First-principles data

| Formula | Symmetry | Case | Functional | Remark | Result |
|---|---|---|---|---|---|
| MgSe2Zn | P-4m2 | selenium-site bismuth, alloy with ordered site occupancies | r2SCAN+rVV10 | - | bismuth Bader net charge at a total defect charge of +3 0.49 e; bismuth Bader net charge at a total defect charge of 0 -0.85 e; bismuth Bader net charge at a total defect charge of -1 -1.27 e |
| otherwise H-terminated Ge(001)-(2×1) | - | reaction F* + H* → HF(g) (recombinative desorption) at neighbouring atoms of two dimers in one row (Ge-F and Sn-H), periodic surface cell, 2.56 nm² | HSE06-D3(BJ)//r2SCAN+rVV10 with a ωB97M-V cluster correction | not checked against measurements | energy of reaction to the separated products 1.70 eV; pre-desorption reaction energy (to adsorbed products) 1.32 eV; ΔE_des of the gaseous product 0.37 eV |
| the aqueous cleavage of the Si-Si bond of SiH(OSiH3)(SiH3)-SiH3 (a cluster model of silicon's native oxide) by water (helped by NH3) | - | 3 further explicit waters, etchant at 1 mol/L, associative path | PBE0-D3(BJ)/SMD//B3LYP-D4 | this method missed its lab check; the change with temperature is unreliable | lg(k/s⁻¹) per bond from Eyring theory at 80 °C and c(etchant) = 1 mol/L 3.3 |
| reaction Ir(MeCp)(cod)* + O* → Ir(cyclo[CCH2CH2CHCHCH2CH2CH])(MeCp)* + OH* on Ir(111) precovered with 5.0 O per nm² | - | 1.61 nm² cell, cod: 1,5-cyclooctadiene | rev-vdW-DF2 | - | C-H separation at the saddle point for the dissociating bond 1.47 Å; H-O bond length in the transition state (forming bond) 1.42 Å; magnitude of the imaginary vibrational wavenumber at the saddle point, slab kept rigid 1180 1/cm; transition-state net Bader charge of the adsorbate -0.18 e; zero-point energy correction to the forward activation energy -0.18 eV |
| ScAl | Pm-3m | Nb on Al's site | r²SCAN | - | Nb Bader charge -0.99 e; μ(Nb) 0 μ_B; trace of the relaxation volume tensor 6.0 Å³; shortest Nb-Sc interatomic distance 2.93 Å; shortest Nb-Al interatomic distance 3.25 Å |
| 4H-CSi | P63mc | silicon-site boron neighboring silicon-site aluminum, 4H polytype, charge -1, spin 1/2, on the hexagonal site of Si and the quasi-cubic site of Si, about Cs symmetry, nucleus: C with 4 Si at 1.88 to 1.89 Å, 2.95 Å from the atom with the most spin | DD-PBE0 on HSE06 geometries | - | isotropic ¹³C hyperfine coupling constant 12.3 MHz; ¹³C anisotropic hyperfine parameter b (A∥ = a + 2b) 4.07 MHz; net unpaired spin inside the atomic Voronoi polyhedron 0.037 electrons |
| interstitial Hf in amorphous Ta40W35Si25 | - | inserted into the largest voids, then relaxed, average over sites | r²SCAN | not checked against measurements; a learned potential made the glass | heat of solution relative to bulk Hf 1.63 eV |
| Ga–P bond cleavage in Ga(OH)2(H2O)-PH2 (a cluster model of GaP) by HF in aqueous solution | - | 3 additional explicit water molecules, 1 M etchant, alternative to the lowest pathway found, incoming group binds to the metal first | DLPNO-CCSD(T)/CBS//B3LYP-D4 plus ωB97M-V/SMD solvation | this method missed its lab check; the metal has fewer neighbors than in many solids, so may react far more easily than its film; the metal may hold too few waters; ωB97M-V's barriers on metals are below measured ones | free energy of activation ΔG_act (25 °C, max. rise from reactants or any prior minimum) 77.4 kJ mol⁻¹ |
| β-Ga2O3 | C2/m | N on O's site next to Zr on Ga's site, in its lowest form at each charge | r²SCAN | the pair may not be bound; not checked against measurements | (+2/+1) thermodynamic transition level above the valence band edge 0.33 eV; shift per unit pressure of the (+2/+1) defect level measured from the valence band edge, E_T − E_V -3 meV/GPa; rate of change with pressure of E_C − E_T for the (+2/+1) level 48 meV/GPa |
| gaseous InCl2Br | - | name: bromodichloroindium | binary-encounter-Bethe (BEB) theory on G0W0 levels//ωB97X-D3(BJ) | not checked against measurements | total electron-impact ionization cross section Q_ion(12 eV) 0.171 Å²; total electron-impact ionization cross section Q_ion(15 eV) 2.34 Å²; total electron-impact ionization cross section Q_ion(20 eV) 5.98 Å²; total electron-impact ionization cross section Q_ion(30 eV) 10.4 Å²; total electron-impact ionization cross section Q_ion(50 eV) 13.9 Å²; total electron-impact ionization cross section Q_ion(70 eV) 14.5 Å² |
| AlP | F-43m | under [110] uniaxial tensile stress | r²SCAN | - | tensile Cauchy stress σ at a strain of 30% 18.8 GPa |
| interstitial H in amorphous InGaZnO4 of low density (5.24 g/cm³) | - | 168-atom sample no. 2 | HSE06 + transition-state theory with r2SCAN prefactors | a learned potential made the glass; the activation energy is too high, to judge by measurements | log₁₀ D_q (cm² s⁻¹), q = +1, at 100 °C -14.7; log₁₀ D_q (cm² s⁻¹), q = +1, at 200 °C -12.1; log₁₀ D_q (cm² s⁻¹), q = +1, at 300 °C -10.5; log₁₀ D_q (cm² s⁻¹), q = +1, at 400 °C -9.3 |
| amorphous HfO2 with 6.7 OH groups/nm² | - | I atom (bonded to Hf of the surface; accepting an H bond from O) of reacted SiI4 (split into I3Si (on O) and I (on Hf)), surface concentration Γ = 0.84 nm⁻² | PBEsol ΔSCF on r2SCAN+rVV10 geometries | not checked against measurements; one small patch, and a learned potential made the glass; other products may be lower | I 3d5/2 core-level shift (CLS) from the line of I bound to Si in gas-phase SiI4 -3.58 eV |
| additional He atom in a-Ta36Si14N50 | - | in one cell, at the most stable site, with nearby atoms N 2.31, Ta 2.34, N 2.35, N 2.44, N 2.45, Ta 2.73 Å away, without zero-point energy | r²SCAN | not checked against measurements; the glass itself settled at a site, which makes this unsure; a most stable site has a host atom moved to another place, and a lower one may have been missed; a learned potential made the glass | lowest solution energy per atom vs. He gas 0.82 eV |
| hexagonal La2O3 | - | oxygen vacancy neighboring lanthanum-site strontium, S = 1/2 center of charge 0 and roughly Cs symmetry, on the O site coordinated by 6 La at 2.73 Å on average | HSE06 | - | N↑ − N↓ summed over all La atoms 0.64 electrons; N↑ − N↓ summed over all O atoms 0.25 electrons; N↑ − N↓ summed over all Sr atoms 0.11 electrons |
| gas-phase dissociation Te(NH2)(NEt2) → Te(NEt2) + NH2 | - | - | CCSD(T)//ωB97X-D3(BJ) | not checked against measurements | bond dissociation energy at 0 K 2.20 eV |